Relaxed structures from a DFT study of an ordered monolayer of the carboxylic acid C13H26O2 (R-COOH → RCOO* + ½ H2, R = dodecyl) on bare CoSi2(111), ending in a Si-Co-Si trilayer

They can include metastable forms, forms that only their symmetry keeps from distorting, and reference structures, such as a clean host or a free molecule. Many lattices were held, and may come from another functional. Learned potentials proposed many of the starting structures, and made any amorphous part.

A slab (26 C, 9 Co, 50 H, 4 O and 18 Si atoms), relaxed in rev-vdW-DF2 with the first 9 atoms held:
107
Lattice="-5.6293 3.2501 0 0 -6.5001 0 0 0 42" pbc="T T F"
Si -1.876 -3.25 1
Si -3.753 0 1
Si 0 0 1
Co 0 -4.333 1.766
Co -1.877 -1.083 1.766
Co -3.753 2.167 1.766
Si -3.753 -2.167 2.532
Si 0 -2.167 2.532
Si -1.877 1.083 2.532
Si -3.758 -4.325 4.039
Si -5.6 -1.063 4.022
Si -1.889 -1.103 4.042
Co -1.876 -5.399 4.802
Co -3.774 -2.126 5.009
Co -5.595 1.026 5.012
Si -0.039 -0.015 5.371
Si -1.894 -3.265 5.479
Si -3.622 0.06 5.678
Si -1.508 -5.215 7.087
Si -3.199 -1.797 7.272
Si -5.028 1.337 7.263
Co -5.059 -2.948 7.452
Co -1.316 -2.945 7.658
Co -3.262 0.257 8.223
Si -3.212 -3.928 8.474
Si -5.29 -0.981 8.498
Si -1.187 -0.756 8.485
O -0.822 -0.4 10.228
O -3.461 0.302 10.196
O -0.056 -4.721 10.294
O -3.424 -3.942 10.291
C -0.459 -5.812 10.83
C -3.572 1.378 10.838
C -0.623 -5.9 12.325
H -5.077 1.22 12.27
C -3.97 1.259 12.278
H -1.706 0.497 12.493
H -0.236 -0.384 12.626
H -3.667 0.246 12.586
H -0.491 -3.833 12.986
H -3.883 -3.223 13.087
H -4.606 -1.467 13.098
C -0.065 -4.818 13.242
H -2.385 -4.098 13.216
C -3.474 -4.219 13.294
C -0.39 -5.216 14.684
H -4.954 1.661 14.738
C -3.855 1.792 14.69
H -1.481 -5.333 14.777
H -3.452 0.768 14.817
H -5.626 -2.98 14.854
H -0.329 -3.304 15.729
H -2.303 -3.719 15.831
H -3.813 -2.846 15.807
C -5.529 -1.069 15.82
H -4.433 -0.933 15.757
C -3.394 -3.86 15.872
H -1.363 -5.075 17.21
C -0.272 -4.93 17.172
H -5.488 -2.7 17.224
H -3.366 0.969 17.237
H -4.883 1.85 17.224
C -3.785 1.993 17.2
C -3.346 -3.74 18.446
H -2.256 -3.595 18.429
H -0.256 -3.131 18.388
H -3.766 -2.723 18.428
C -5.459 -0.902 18.409
H -4.361 -0.759 18.393
H -1.329 -5.003 19.709
C -0.238 -4.856 19.704
H -5.45 -2.625 19.709
H -3.331 1.033 19.747
H -4.85 1.912 19.749
C -3.752 2.057 19.741
C -3.329 -3.714 21.016
H -2.239 -3.569 21.015
H -0.243 -3.11 20.986
H -3.749 -2.697 21.019
C -5.448 -0.882 20.981
H -4.35 -0.737 20.983
H -5.448 -2.634 22.246
H -1.33 -5.013 22.25
C -0.239 -4.867 22.253
H -3.331 1.024 22.269
H -4.85 1.902 22.272
C -3.753 2.047 22.285
H -0.246 -3.127 23.536
C -5.451 -0.899 23.534
H -4.354 -0.756 23.533
C -3.353 -3.766 23.593
H -2.263 -3.623 23.62
H -3.773 -2.749 23.623
H -1.329 -5.02 24.811
C -0.239 -4.874 24.813
H -5.448 -2.64 24.81
H -3.386 0.921 24.755
H -4.906 1.797 24.756
C -3.811 1.939 24.817
H -0.258 -3.135 26.136
C -5.447 -0.894 26.088
H -4.353 -0.772 26.137
C -3.457 -3.949 26.171
H -2.372 -3.833 26.294
H -3.906 -2.955 26.298
H -0.134 -4.69 26.99
H -3.818 1.917 26.996

A slab (26 C, 9 Co, 50 H, 4 O and 18 Si atoms), relaxed in rev-vdW-DF2 with the first 9 atoms held:
107
Lattice="-5.6293 3.2501 0 0 -6.5001 0 0 0 42" pbc="T T F"
Si -1.876 -3.25 1
Si -3.753 0 1
Si 0 0 1
Co 0 -4.333 1.766
Co -1.877 -1.083 1.766
Co -3.753 2.167 1.766
Si -3.753 -2.167 2.532
Si 0 -2.167 2.532
Si -1.877 1.083 2.532
Si -0.004 -4.334 4.021
Si -1.89 -1.088 4.027
Si -3.758 2.16 4.022
Co -3.759 -2.17 4.916
Co -0.004 -2.187 4.932
Co -1.899 1.089 4.93
Si -0.003 -0.003 5.381
Si -1.87 -3.233 5.461
Si -3.741 -0.005 5.477
Si -1.125 -4.971 7.139
Si -2.969 -1.721 7.176
Si -4.86 1.523 7.163
Co -4.834 -2.793 7.39
Co -1.083 -2.781 7.588
Co -2.979 0.434 7.613
Si -3.012 -3.874 8.418
Si -4.9 -0.723 8.497
Si -1.016 -0.539 8.505
O -3.177 -3.601 10.091
O -5.233 -1.24 10.24
O -0.639 -0.051 10.24
C -0.045 -5.555 10.813
C -3.038 -4.313 11.224
O -3.38 1.022 11.371
H -1.334 -3.392 12.012
H -2.752 -2.416 12.108
C -2.405 -3.446 12.271
C -5.573 -2.415 12.321
H -5.088 -3.387 12.522
H -0.986 -5.825 12.658
H -3.855 -1.155 12.808
H -5.353 -0.308 12.85
C -4.904 -1.278 13.113
C -2.62 -3.888 13.706
H -2.189 -4.887 13.882
H -3.7 -4.017 13.904
H -0.954 -2.743 14.44
H -2.466 -1.878 14.444
C -4.998 -1.499 14.634
C -2.026 -2.864 14.66
H -0.426 -4.855 14.924
H -4.541 -2.466 14.897
H -3.286 -0.29 15.24
H -4.801 0.585 15.247
C -4.357 -0.397 15.497
C -2.213 -3.193 16.133
H -1.772 -4.183 16.358
H -3.29 -3.307 16.359
H -0.53 -2.021 16.799
H -2.04 -1.15 16.8
C -1.599 -2.131 17.037
C -4.501 -0.656 17.005
H -4.06 -1.633 17.251
H -5.568 -0.764 17.256
H -2.803 0.53 17.667
H -4.321 1.407 17.668
C -3.879 0.42 17.905
C -1.768 -2.425 18.521
H -1.327 -3.413 18.757
H -2.844 -2.536 18.758
H -0.081 -1.249 19.179
H -1.59 -0.377 19.18
C -1.15 -1.357 19.418
C -4.042 0.135 19.403
H -3.602 -0.846 19.64
H -5.11 0.024 19.641
H -2.349 1.313 20.082
H -3.867 2.19 20.083
C -3.425 1.201 20.315
C -1.32 -1.653 20.905
H -0.88 -2.642 21.137
H -2.397 -1.766 21.137
H -1.146 0.391 21.581
H -5.266 2.77 21.581
C -0.707 -0.591 21.813
C -3.595 0.906 21.809
H -3.157 -0.076 22.041
H -4.665 0.795 22.041
H -1.905 -4.421 22.502
H -3.423 -3.544 22.502
C -2.983 -4.534 22.729
C -0.883 -0.896 23.3
H -0.443 -1.886 23.527
H -1.96 -1.011 23.527
H -0.712 -5.356 23.98
H -4.833 -2.976 23.98
C -0.272 -6.336 24.216
C -3.164 1.653 24.217
H -2.728 0.668 24.435
H -4.235 1.538 24.434
H -1.473 -3.691 24.989
H -3.006 -2.805 24.987
C -2.559 -3.799 25.15
C -0.447 -0.14 25.703
H -1.513 -0.216 25.975
H -5.605 2.151 25.975
H -2.713 -4.064 26.208
H -5.626 -2.607 26.334

A slab (26 C, 9 Co, 50 H, 4 O and 18 Si atoms), relaxed in rev-vdW-DF2 with the first 9 atoms held:
107
Lattice="-5.6293 3.2501 0 0 -6.5001 0 0 0 42" pbc="T T F"
Si -1.876 -3.25 1
Si -3.753 0 1
Si 0 0 1
Co 0 -4.333 1.766
Co -1.877 -1.083 1.766
Co -3.753 2.167 1.766
Si -3.753 -2.167 2.532
Si 0 -2.167 2.532
Si -1.877 1.083 2.532
Si -5.623 -1.087 4.041
Si -1.895 -1.074 4.042
Si -3.768 2.152 4.047
Co -1.852 -5.397 4.891
Co -3.751 -2.201 4.906
Co -0.047 -2.162 4.891
Si -3.759 0.004 5.541
Si -1.879 -3.251 5.716
Si -0.007 -0.004 5.693
Si -1.813 -5.379 7.178
Si -3.749 -2.187 7.193
Si -0.084 -2.146 7.183
Co -3.781 0.023 7.793
Co -0.017 0.005 8.096
Co -1.875 -3.228 8.227
Si -3.744 2.058 8.423
Si -5.53 -1.047 8.626
Si -2.007 -0.976 8.602
O -5.192 2.968 10.089
O -1.934 -3.272 10.24
O -2.044 -1.034 10.431
O -5.281 -1.313 10.457
C -5.123 -2.53 10.865
C -1.854 -2.218 10.931
C -4.789 -2.819 12.305
H -0.313 -2.434 12.295
H -3.692 -2.883 12.357
C -1.42 -2.383 12.356
H -5.124 2.653 12.498
H -1.725 -3.4 12.648
H -4.892 -0.859 13.235
H -1.404 -0.395 13.238
H -0.764 -5.026 13.323
C -5.296 -1.874 13.391
C -1.847 -1.381 13.423
H -2.932 -1.215 13.391
H -3.819 -2.538 14.819
C -4.911 -2.409 14.77
H -0.335 -2.068 14.808
C -1.434 -1.93 14.789
H -5.312 -3.429 14.877
H -1.842 -2.955 14.89
H -0.835 -4.68 15.931
H -4.941 -0.552 15.898
C -5.367 -1.571 15.964
C -1.868 -1.116 16.004
H -2.959 -0.972 15.985
H -1.447 -0.102 15.957
H -5.383 -3.239 17.328
H -1.879 -2.817 17.336
H -3.878 -2.363 17.309
C -4.969 -2.219 17.289
H -0.361 -1.937 17.32
C -1.459 -1.793 17.311
H -0.866 -4.563 18.535
C -5.398 -1.457 18.541
H -4.972 -0.436 18.525
C -1.884 -1.043 18.571
H -2.974 -0.898 18.565
H -1.465 -0.025 18.557
H -5.4 -3.188 19.832
H -3.89 -2.318 19.827
C -4.981 -2.17 19.828
H -1.889 -2.778 19.863
H -0.369 -1.897 19.859
C -1.467 -1.754 19.858
H -0.863 -4.55 21.112
C -5.395 -1.446 21.107
C -1.886 -1.027 21.135
H -2.977 -0.882 21.137
H -4.969 -0.424 21.11
H -1.467 -0.009 21.137
H -5.392 -3.197 22.375
H -1.882 -2.788 22.389
H -3.882 -2.325 22.378
C -4.973 -2.18 22.38
H -0.362 -1.91 22.389
C -1.46 -1.764 22.403
H -0.859 -4.566 23.656
C -5.391 -1.459 23.66
C -1.857 -1.076 23.71
H -2.948 -0.929 23.737
H -4.967 -0.437 23.658
H -1.434 -0.061 23.741
H -5.391 -3.198 24.939
H -1.836 -2.89 24.871
H -3.885 -2.321 24.943
C -4.975 -2.18 24.942
H -0.312 -2.022 24.877
C -1.406 -1.874 24.935
C -5.402 -1.45 26.215
H -0.868 -4.582 26.262
C -1.76 -1.26 26.288
H -4.966 -0.439 26.264
H -2.842 -1.113 26.397
H -1.284 -0.281 26.428
H -5.086 -1.994 27.118
H -1.429 -1.91 27.114

A slab (26 C, 9 Co, 50 H, 4 O and 18 Si atoms), relaxed in rev-vdW-DF2 with the first 9 atoms held:
107
Lattice="-5.6293 3.2501 0 0 -6.5001 0 0 0 42" pbc="T T F"
Si -1.876 -3.25 1
Si -3.753 0 1
Si 0 0 1
Co 0 -4.333 1.766
Co -1.877 -1.083 1.766
Co -3.753 2.167 1.766
Si -3.753 -2.167 2.532
Si 0 -2.167 2.532
Si -1.877 1.083 2.532
Si -3.764 -4.306 4.04
Si -5.62 -1.079 4.036
Si -1.875 -1.114 4.021
Co -1.862 -5.418 4.803
Co -3.708 -2.16 5.011
Co -0.067 -2.159 5.015
Si -3.745 0.05 5.376
Si -0.005 -6.468 5.48
Si -1.89 -3.386 5.677
Si -1.887 0.656 7.088
Si -3.711 -2.839 7.275
Si -0.08 -2.823 7.263
Co -3.776 -0.656 7.452
Co -0.018 -0.649 7.655
Co -1.898 -3.809 8.227
Si -5.551 -1.764 8.479
Si -1.959 -1.438 8.503
Si -3.814 1.397 8.483
O -1.766 -3.66 10.197
O -3.69 0.901 10.224
O -5.464 -1.578 10.297
O -2.184 -0.851 10.295
C -0.783 -4.108 10.843
C -2.932 0.043 10.829
C -0.693 -3.706 12.284
H -0.173 -2.727 12.281
C -2.935 0.226 12.325
H -2.483 1.216 12.497
H -1.723 -3.462 12.586
H -3.982 0.383 12.617
H -1.217 -0.925 13
H -2.742 -1.793 13.098
H -4.623 -1.538 13.104
H -0.499 -5.651 13.22
C -2.285 -0.8 13.245
C -0.062 -4.648 13.303
C -0.306 -4.076 14.698
C -2.479 -0.321 14.687
H -5.502 0.193 14.75
H -1.395 -3.916 14.821
H -2.037 0.683 14.783
H -3.555 -0.157 14.851
H -0.856 -1.331 15.732
H -0.225 -5.914 15.838
H -2.38 -2.211 15.762
H -4.343 -1.793 15.814
C -1.95 -1.194 15.824
C -5.432 -1.65 15.88
C -0.166 -4.239 17.208
H -1.263 -4.09 17.247
C -2.291 -0.566 17.177
H -3.38 -0.415 17.232
H -5.371 0.034 17.233
H -1.871 0.451 17.215
H -0.138 -6.02 18.435
H -2.26 -2.363 18.395
H -4.258 -1.898 18.431
H -0.737 -1.482 18.387
C -1.835 -1.341 18.412
C -5.348 -1.753 18.453
C -0.121 -4.302 19.75
C -2.236 -0.638 19.71
H -3.327 -0.489 19.719
H -1.817 0.38 19.717
H -1.219 -4.156 19.761
H -5.327 -0.028 19.759
H -0.116 -6.054 21.019
H -2.239 -2.39 20.984
H -4.235 -1.931 21.019
C -5.326 -1.786 21.021
H -0.717 -1.511 20.985
C -1.815 -1.367 20.983
C -0.121 -4.304 22.294
H -1.218 -4.158 22.28
C -2.237 -0.639 22.259
H -3.328 -0.492 22.255
H -5.328 -0.03 22.281
H -1.817 0.379 22.258
H -2.249 -2.384 23.535
H -0.726 -1.507 23.538
C -1.823 -1.362 23.538
H -0.14 -6.013 23.623
H -4.262 -1.884 23.63
C -5.353 -1.745 23.599
C -0.191 -4.208 24.825
H -1.286 -4.075 24.761
C -2.241 -0.641 24.819
H -3.33 -0.489 24.814
H -5.404 0.065 24.768
H -1.816 0.373 24.82
H -2.276 -2.381 26.142
H -0.734 -1.506 26.144
C -1.827 -1.375 26.094
C -5.464 -1.571 26.178
H -0.229 -5.841 26.278
H -4.378 -1.627 26.326
H -0.25 -4.222 27.004
H -2.138 -0.826 26.996

A slab (9 Co and 18 Si atoms), relaxed in rev-vdW-DF2 with the first 9 atoms held:
27
Lattice="-5.6293 3.2501 0 0 -6.5001 0 0 0 42" pbc="T T F"
Si -1.876 -3.25 1
Si -3.753 0 1
Si 0 0 1
Co 0 -4.333 1.766
Co -1.877 -1.083 1.766
Co -3.753 2.167 1.766
Si -3.753 -2.167 2.532
Si 0 -2.167 2.532
Si -1.877 1.083 2.532
Si -0.022 -4.347 4.048
Si -1.897 -1.096 4.047
Si -3.776 2.155 4.048
Co -3.767 -2.175 4.887
Co -0.015 -2.177 4.888
Co -1.893 1.075 4.888
Si -1.886 -3.256 5.731
Si -3.762 -0.005 5.731
Si -0.009 -0.005 5.728
Si -3.782 -2.184 7.208
Si -0.031 -2.185 7.209
Si -1.908 1.065 7.209
Co -1.906 -3.268 8.048
Co -3.783 -0.017 8.049
Co -0.028 -0.016 8.041
Si -0.021 -4.346 8.76
Si -1.896 -1.095 8.758
Si -3.774 2.154 8.759

A slab (26 C, 12 Co, 50 H, 4 O and 24 Si atoms), relaxed in rev-vdW-DF2 with the first 12 atoms held:
116
Lattice="-7.5057 0 0 0 -6.5001 0 0 0 42" pbc="T T F"
Si -5.629 -3.25 1
Si -1.876 -3.25 1
Si -3.753 0 1
Si 0 0 1
Co -3.753 -4.333 1.766
Co 0 -4.333 1.766
Co -5.629 -1.083 1.766
Co -1.877 -1.083 1.766
Si -5.629 -5.417 2.532
Si -1.877 -5.417 2.532
Si -3.753 -2.167 2.532
Si 0 -2.167 2.532
Si -3.749 -4.271 4.044
Si -0.001 -4.268 4.045
Si -1.883 -1.157 4.076
Si -5.626 -1.142 4.067
Co -5.621 -5.392 4.79
Co -1.881 -5.407 4.765
Co -7.492 -2.185 5.108
Co -3.772 -2.191 5.135
Si -3.756 -6.454 5.406
Si 0.001 -6.441 5.36
Si -5.64 -3.384 5.799
Si -1.876 -3.372 5.758
Si -1.88 -5.742 7.032
Si -5.614 -5.682 7.098
Si -3.791 -2.707 7.426
Si 0.001 -2.69 7.406
Co -7.476 -0.477 7.5
Co -3.756 -0.478 7.584
Co -1.877 -3.706 8.11
Co -5.687 -3.742 8.31
Si -5.642 -1.383 8.489
Si -1.84 -1.377 8.498
Si -0.099 -5.056 8.65
Si -3.665 -4.988 8.668
O -5.649 -3.619 10.289
O -5.678 -1.366 10.312
O -1.705 -0.866 10.276
O -0.335 -5.528 10.406
C -1.022 -6.487 10.916
C -5.664 -2.531 10.914
H -5.679 -4.715 12.325
C -5.724 -2.568 12.421
C -1.043 -0.044 12.42
H -1.496 -2.156 12.473
H -6.779 -2.366 12.691
H -7.492 -0.023 12.75
H -1.475 -5.585 12.769
H -5.137 -1.727 12.829
H -2.872 -1.121 12.833
H -4.196 -4.006 12.966
C -5.299 -3.924 12.995
C -1.787 -1.236 13.013
H -5.733 -6.327 14.226
C -5.812 -4.174 14.411
H -6.918 -4.091 14.413
H -1.929 -3.527 14.457
C -1.51 -1.409 14.507
H -0.415 -1.476 14.668
C -5.416 -5.55 14.949
H -4.311 -5.621 15.004
H -3.278 -2.54 15.038
H -5.446 -3.392 15.104
C -2.178 -2.651 15.093
H -1.842 -0.509 15.063
H -5.966 -1.515 16.149
C -6.018 -5.86 16.319
H -7.123 -5.786 16.256
H -2.24 -5.057 16.409
C -1.763 -2.953 16.532
H -0.662 -3.071 16.576
H -4.53 -0.815 16.914
C -5.634 -0.735 16.862
H -5.701 -5.084 17.042
C -2.43 -4.207 17.096
H -3.528 -4.065 17.109
H -2.004 -2.086 17.178
H -6.191 -3.182 18.099
C -6.229 -1.024 18.24
H -7.333 -0.942 18.188
H -2.477 -0.173 18.348
H -0.85 -4.735 18.476
C -1.947 -4.581 18.496
H -4.744 -2.479 18.842
C -5.849 -2.394 18.798
H -5.898 -0.24 18.949
C -2.625 -5.831 19.054
H -3.719 -5.664 19.103
H -2.123 -3.731 19.185
H -6.37 -4.823 20.089
H -0.031 -2.594 20.138
C -6.432 -2.662 20.186
H -2.69 -1.815 20.313
H -1.019 -6.422 20.378
C -2.109 -6.234 20.435
H -4.925 -4.086 20.8
C -6.031 -4.016 20.768
H -6.106 -1.86 20.876
C -2.808 -0.963 21.013
H -2.233 -5.383 21.133
H -3.897 -0.77 21.075
H -6.466 -6.446 22.122
H -0.192 -4.236 22.127
C -6.593 -4.27 22.168
H -2.92 -3.453 22.308
H -1.203 -1.579 22.323
C -2.286 -1.367 22.392
H -5.04 -5.65 22.832
C -6.14 -5.605 22.757
H -6.287 -3.444 22.837
C -3.014 -2.578 22.973
H -4.09 -2.37 23.095
H -2.385 -0.508 23.082
H -6.551 -5.769 23.765
H -2.614 -2.862 23.958

A slab (26 C, 12 Co, 50 H, 4 O and 24 Si atoms), relaxed in rev-vdW-DF2 with the first 12 atoms held:
116
Lattice="3.7529 6.5001 0 -3.7529 6.5001 0 0 0 42" pbc="T T F"
Si 0 0 1
Si -1.876 3.25 1
Si 1.877 3.25 1
Si 0 6.5 1
Co 0 2.167 1.766
Co -1.877 5.417 1.766
Co 1.876 5.417 1.766
Co 0 8.667 1.766
Si 0 4.333 2.532
Si -1.877 7.583 2.532
Si 1.876 7.583 2.532
Si 0 10.834 2.532
Si -1.869 5.476 4.039
Si 1.876 5.482 4.048
Si 0.001 2.094 4.078
Si 0.002 8.599 4.066
Co 0.002 4.343 4.803
Co 0.003 10.857 4.764
Co -1.869 7.553 5.121
Co 1.872 7.568 5.129
Si -1.883 3.311 5.389
Si 1.885 3.305 5.363
Si 0.007 6.366 5.805
Si -0.008 12.883 5.777
Si 0 10.53 7.022
Si 0.012 4.053 7.122
Si -1.883 7.03 7.416
Si 1.884 7.058 7.429
Co -1.866 9.257 7.502
Co 1.896 9.288 7.553
Co -0.038 12.508 8.188
Co 0.024 6.039 8.275
Si 0.005 8.391 8.406
Si 0.025 1.859 8.532
Si 1.911 4.668 8.715
Si -1.981 4.758 8.66
O -0.065 8.488 10.204
O 0.046 2.428 10.294
O -0.064 6.235 10.266
O 1.561 4.141 10.467
C -0.159 7.349 10.837
C 0.705 3.318 10.952
H -2.62 7.054 11.928
H -1.685 5.578 12.057
C -0.499 7.363 12.295
H -1.696 3.128 12.446
C 0.449 3.412 12.443
C -1.804 6.581 12.504
H -0.776 1.639 12.633
H 0.428 4.489 12.687
H -0.572 8.401 12.652
H 0.321 6.872 12.85
C -0.808 2.697 12.948
H 1.351 3.017 12.951
H 3.222 6.052 13.613
H 0.471 11.108 13.739
C -2.184 6.455 13.969
C 0.314 12.112 14.179
H -2.332 7.457 14.416
C -0.974 2.776 14.475
H -1.342 6.004 14.532
H 0.648 8.919 14.503
H 1.628 7.456 14.604
H -1.052 3.834 14.791
H -0.063 2.384 14.967
C 1.556 8.497 14.972
H 1.587 5.097 15.405
H -1.171 10.138 15.502
C -0.048 11.985 15.653
C 2.457 4.653 15.929
H 3.569 6.496 16.083
H 0.81 11.546 16.199
H -0.778 8.076 16.38
H 0.21 6.619 16.464
C 1.35 8.458 16.49
C 0.11 7.642 16.878
H 1.254 9.488 16.885
H 2.244 8.03 16.981
H 0.037 4.176 17.274
H 1.021 2.713 17.369
C 2.165 4.551 17.424
C 0.923 3.738 17.776
H 2.062 5.572 17.841
H -0.708 10.612 17.933
H -2.284 7.158 18.184
H -1.295 5.702 18.29
C -0.161 7.544 18.381
C -1.411 6.721 18.708
H -0.27 8.561 18.805
H 0.716 7.101 18.891
H -1.441 3.283 19.193
H -0.446 1.83 19.31
C 0.685 3.675 19.283
C -0.543 2.866 19.69
H 0.591 4.705 19.677
H 1.582 3.252 19.773
H -0.091 12.728 19.966
H 0.898 11.273 20.087
C -1.726 6.619 20.203
C -2.979 5.792 20.504
H -1.849 7.635 20.623
H -0.859 6.179 20.734
H 0.841 8.944 21.135
C -0.769 2.836 21.201
H 1.837 7.483 21.27
H -0.861 3.872 21.573
C 1.75 8.53 21.601
H 0.129 2.42 21.695
H 2.054 5.313 21.769
H -0.719 10.341 21.916
C 0.441 12.192 21.994
C -0.822 11.378 22.276
H -3.427 6.709 22.41
H -2.456 5.243 22.531
H 1.597 8.526 22.692
H 2.707 4.836 23.353

A slab (12 Co and 24 Si atoms), relaxed in rev-vdW-DF2 with the first 12 atoms held:
36
Lattice="3.7529 6.5001 0 -3.7529 6.5001 0 0 0 42" pbc="T T F"
Si 0 0 1
Si -1.876 3.25 1
Si 1.876 3.25 1
Si 0 6.5 1
Co 0 2.167 1.766
Co -1.876 5.417 1.766
Co 1.876 5.417 1.766
Co 0 8.667 1.766
Si 0 4.333 2.532
Si -1.876 7.584 2.532
Si 1.876 7.584 2.532
Si 0 10.834 2.532
Si 0 2.162 4.052
Si -1.876 5.412 4.052
Si 1.877 5.413 4.051
Si 0 8.663 4.052
Co 0 4.333 4.883
Co -1.877 7.582 4.884
Co 1.877 7.583 4.885
Co 0 10.832 4.884
Si 0 0.002 5.72
Si -1.876 3.253 5.72
Si 1.876 3.252 5.719
Si 0 6.503 5.72
Si 0 4.333 7.203
Si -1.877 7.583 7.203
Si 1.876 7.583 7.204
Si -0.001 10.833 7.203
Co 0 6.496 8.039
Co -1.877 9.746 8.037
Co 1.876 9.747 8.039
Co -0.001 12.996 8.039
Si 0 2.163 8.749
Si 1.875 5.413 8.75
Si -1.877 5.414 8.751
Si -0.001 8.663 8.75

A slab (26 C, 12 Co, 50 H, 4 O and 24 Si atoms), relaxed in rev-vdW-DF2 with the first 12 atoms held:
116
Lattice="-7.5057 0 0 0 -6.5001 0 0 0 42" pbc="T T F"
Si -5.629 -3.25 1
Si -1.876 -3.25 1
Si -3.753 0 1
Si 0 0 1
Co -3.753 -4.333 1.766
Co 0 -4.333 1.766
Co -5.629 -1.083 1.766
Co -1.877 -1.083 1.766
Si -5.629 -5.417 2.532
Si -1.877 -5.417 2.532
Si -3.753 -2.167 2.532
Si 0 -2.167 2.532
Si -3.751 -4.263 4.056
Si -0.004 -4.266 4.052
Si -5.636 -1.147 4.063
Si -1.867 -1.146 4.066
Co -5.637 -5.4 4.768
Co -1.871 -5.397 4.783
Co -7.503 -2.177 5.104
Co -3.75 -2.174 5.085
Si -3.753 -6.441 5.346
Si -0.001 -6.454 5.4
Si -5.62 -3.37 5.727
Si -1.876 -3.358 5.738
Si -5.653 -5.778 7.065
Si -1.874 -5.75 7.084
Si -7.474 -2.715 7.396
Si -3.752 -2.693 7.395
Co -3.78 -0.488 7.476
Co -0.008 -0.503 7.572
Co -5.588 -3.783 8.072
Co -1.874 -3.705 8.088
Si -5.609 -1.43 8.514
Si -1.912 -1.381 8.507
Si -3.723 -5.033 8.642
Si -7.487 -4.966 8.657
O -5.372 -1.501 10.248
O -2.151 -0.881 10.23
O -3.451 -5.501 10.381
O -7.389 -2.366 10.84
C -2.838 -0.023 10.883
C -6.194 -2.233 11.05
H -4.453 -3.143 11.897
H -6.16 -4.919 12.011
C -5.477 -2.882 12.214
H -2.452 -2.285 12.331
C -2.923 -0.179 12.373
H -4.003 -0.197 12.616
H -2.542 -5.739 12.817
C -6.221 -4.102 12.756
H -1.114 -1.275 12.836
H -7.294 -3.858 12.854
C -2.205 -1.4 12.942
H -5.375 -2.115 13.008
H -6.215 -0.155 13.915
H -4.578 -4.745 14.023
C -5.668 -4.567 14.101
H -2.313 -3.793 14.26
C -2.581 -1.655 14.401
H -3.685 -1.668 14.498
C -6.347 -5.825 14.639
H -7.441 -5.655 14.703
H -5.784 -3.751 14.843
C -2.031 -2.972 14.95
H -0.924 -2.944 14.956
H -2.231 -0.817 15.035
H -4.717 -6.392 15.944
H -6.305 -1.847 15.859
C -5.813 -6.245 16.007
H -2.378 -5.438 16.195
H -3.66 -3.271 16.337
C -2.551 -3.289 16.351
C -6.46 -1.009 16.568
H -0.051 -0.866 16.635
H -5.964 -5.412 16.724
H -0.977 -4.654 16.945
C -2.083 -4.635 16.9
H -2.242 -2.485 17.047
H -6.374 -3.508 17.814
H -4.815 -1.533 17.872
C -5.913 -1.399 17.94
H -3.762 -4.92 18.235
H -2.502 -0.597 18.15
C -2.655 -4.945 18.283
C -6.542 -2.666 18.516
H -0.135 -2.536 18.579
H -6.072 -0.56 18.647
C -2.205 -6.291 18.849
H -1.098 -6.317 18.897
H -2.361 -4.14 18.985
H -6.447 -5.152 19.791
H -4.897 -3.171 19.828
C -5.995 -3.039 19.893
H -2.61 -2.238 20.133
H -3.886 -0.068 20.184
C -2.779 -0.084 20.234
C -6.624 -4.302 20.48
H -0.218 -4.175 20.531
H -6.159 -2.194 20.59
C -2.317 -1.418 20.818
H -2.492 -5.768 20.925
H -1.209 -1.435 20.859
H -4.994 -4.791 21.811
H -6.554 -0.287 21.792
C -6.09 -4.658 21.867
H -2.647 -3.867 22.152
H -3.982 -1.712 22.164
C -2.877 -1.7 22.212
C -6.732 -5.917 22.447
H -0.319 -5.796 22.547
H -6.259 -3.804 22.551
C -2.37 -3.017 22.798
H -1.271 -3.013 22.889
H -2.608 -0.866 22.887
H -6.328 -6.16 23.442
H -2.789 -3.209 23.798
